Computed values

Ge2SSe (Cm)
functional: PET-MAD-S 1.6 (machine-learned potential)
remark: doubtful: it relaxed to a cell whose proportions differ from the given one's by over 8%
Θ_D (elastic): 236.8 K

ThGeTe (I4/mmm)
functional: DFT-PBEsol
Θ_D (elastic): 255.7 K

ZnCd3S2Te2 (Pm)
functional: Stillinger-Weber (force field)
Θ_D (elastic): 255.7 K

PbPd2Ge (Pmn2_1)
functional: PET-OMat-S (machine-learned potential)
Θ_D (elastic): 199.6 K

Al2SbAs (Pmm2), 3 + 3 superlattice
functional: PET-MAD-S 1.6 (machine-learned potential)
Θ_D (elastic): 323.0 K

Zn3Hg2CdS6 (Cm)
functional: MACE-MPA-0 (machine-learned potential)
Θ_D (elastic): 234.9 K

Ti2PI (P-6m2)
functional: DFT-PBE
Θ_D (elastic): 378.0 K

Nb3Ta3As2P4 (Imm2), 1 + 1 superlattice
functional: SevenNet-0 (machine-learned potential)
Θ_D (elastic): 339.9 K